DFT results

Ti at the Σ7 (321)[-111] STGB of bcc Mo, 1 solute atom per 0.93 nm² | RPBE (remark: the same calculation in r2SCAN missed its lab check) | solute binding energy at the most stable site relative to a substitutional site in bulk Mo, negative if bound 0.00 eV